At the PET-OMAD-S (machine-learned potential) level, Ga3Ag2Ca (space group P6/mmm) shows a ΔH_f of -0.3 eV per atom.

According to HSE06, PdNiSi (space group P4/nmm) (remark: doubtful: it includes the strain energy of another functional's geometry) has a ΔH_f of -0.8 eV per atom.

According to r²SCAN+rVV10, Ga2Co4FeMn (space group R3m) (R3m order with 75% unlike pairs) (remark: doubtful: it includes the strain energy of another functional's geometry) has a ΔH_f of -0.3 eV per atom.

At the PBEsol level, In2Al4P3Bi3 (space group P3m1) shows a ΔH_f of -0.1 eV per atom.

According to HSE06, Au3V (space group Pm-3m) has a ΔH_f of -0.1 eV per atom.

At the mBEEF level, CrZrSb (space group Pnma) (remark: doubtful: it includes the strain energy of another functional's geometry) shows a ΔH_f of -0.5 eV per atom.

According to optPBE-vdW, AlIn6PSb6 (space group Imm2) (remark: doubtful: it includes the strain energy of another functional's geometry) has a ΔH_f of -0.1 eV per atom.

At the r²SCAN+rVV10 level, SnZrSr2O6 (space group Pmm2) (remark: doubtful: it includes the strain energy of another functional's geometry) shows a ΔH_f of -3.1 eV per atom.

According to mBEEF, C2H4FNS (space group P-1) (remark: doubtful: it includes the strain energy of another functional's geometry) has a ΔH_f of -0.4 eV per atom.

According to PBEsol, MgMn2Sn2O5 (space group Cm) (remark: not the ground state) has a ΔH_f of -1.4 eV per atom.

At the PET-OMAD-S (machine-learned potential) level, Al4Ga2N3P3 (space group Cm) shows a ΔH_f of -0.6 eV per atom.

According to TM, GaW4GeC2 (space group P-6m2) (remark: doubtful: it includes the strain energy of another functional's geometry) has a ΔH_f of 0.1 eV per atom.

At the PET-OMAD-S (machine-learned potential) level, LiBa2AgAs2 (space group P-6m2) shows a ΔH_f of -0.9 eV per atom.

According to HSE06, Ga3NiY4 (space group Imm2) (remark: doubtful: it includes the strain energy of another functional's geometry) has a ΔH_f of -0.6 eV per atom.

According to rMS-RPBEl, CoRuAgCu (space group Pmm2) (remark: doubtful: it includes the strain energy of another functional's geometry) has a ΔH_f of 0.4 eV per atom.

According to MACE-MPA-0+D3(BJ) (machine-learned potential), As2OS2 (space group C2/m) has a ΔH_f of -0.5 eV per atom.